Simulation summary

Li₂V₂SeS₃ (Pmc2₁, No. 26) was studied in an independent-particle absorption spectrum (r2SCAN+rVV10, shifted to HSE06's gap), where its maximum theoretical power conversion efficiency (PCE) of a solar absorber layer 30 nm thick equals 23.3 %, its computed blueshift of the optical absorption onset from the electronic band gap equals 0.03 eV, its Δn(589 nm) equals 1.407 and its real refractive index (589 nm) equals 2.92.

Within an independent-particle absorption spectrum (r2SCAN+rVV10, shifted to HSE06's gap), lithium vanadium disulfide (C2/m, No. 12) is found to have a maximum theoretical power conversion efficiency (PCE) of a solar absorber layer 30 nm thick of 14.3 %, a computed blueshift of the optical absorption onset from the electronic band gap of 0.19 eV, a Δn(589 nm) of 1.430 and a real refractive index (589 nm) of 3.88.